formula, case, theory, remark, longitudinal surface stress along the 5.04 Å edge of the surface cell (negative if compressive) [N/m], surface stress in the in-plane direction orthogonal to the 5.04 Å edge of the surface cell (positive values tensile) [N/m], magnitude of the surface shear stress along the 5.04 Å cell edge [N/m]
"slab model of the orthorhombic Pca21 HfO2 (110) surface (free-standing, 8 cation layers)", "polar axis [001], HF-covered surfaces (1 HF/36 Å² each)", r²SCAN+rVV10, not checked against measurements, -1.93, 0.78, 0.01